BaPbTe2 (R-3m)
functional: r2SCAN+rVV10
magnetic moment per atom: 0.0 μB/atom